First-principles data

amorphous SiO2 with 4.1 OH/nm², reaction [C4H10O2Si]H* + RuO4 → [C4H10O2Si]ORuO2(OH)* at a full inhibitor layer of butyltrihydroxysilane (bound by Si(nBu)(OH)3 + H* → SiC4H11O2* + H2O; 2.8 per nm²), less one molecule per cell,, 1.45 nm² supercell by HSE06-D3(BJ)//r2SCAN+rVV10 (remark: not checked against measurements; an unconfirmed saddle; its electronic state is in doubt; one patch of a glass that a learned potential made; the slab has a lower form) -> transition-state energy (relative to the separated reactants) 0.42 eV, activation barrier (from the adsorbed state) 1.09 eV